First-principles data

Q: What does DFT-r2SCAN give for Ga-site Mg at an a-type TED in GaN (P6₃mc) (Burgers vector 1/3⟨11-20⟩, line along [0001], glide plane (1-100), core structure: 8 ring, one defect per 10.4 Å of line)?
A: The distance from Mg to its nearest atom (in the bulk, charge -1) is 2.04 Å and the Löwdin charge of Mg (in the bulk, charge -1) is 1.64 e.